Computed values

We ran HSE06 on As on Si's site next to F on O's site in alpha-quartz SiO2 in P3221 (charge +1, spin 1/2, about C1 symmetry, nucleus: O with 1 Si at 1.67 Å and 1 As at 1.71 Å, 1.71 Å from the atom with the most spin) (remark: this charge is never the stable one) and found that its oxygen-17 hyperfine interaction tensor eigenvalue closest to zero is 2.27 MHz, its intermediate-magnitude principal value of the ¹⁷O hyperfine tensor is 3.01 MHz, its largest-magnitude principal value of the ¹⁷O hyperfine tensor is -85.4 MHz and its core contribution to the ¹⁷O Fermi contact term is 23.6 MHz.
When Fe_Hf in monoclinic HfO2 (charge -2, spin 2, about C1 symmetry, nucleus: O with 2 Hf at 1.99 to 2.01 Å and 1 Fe at 2.15 Å, 2.15 Å from the atom with the most spin) is calculated with HSE06, the oxygen-17 hyperfine interaction tensor eigenvalue closest to zero is -6.63 MHz, the intermediate-magnitude principal value of the ¹⁷O hyperfine tensor is -7.42 MHz, the largest-magnitude principal value of the ¹⁷O hyperfine tensor is -13.0 MHz and the core contribution to the ¹⁷O Fermi contact term is 1.41 MHz.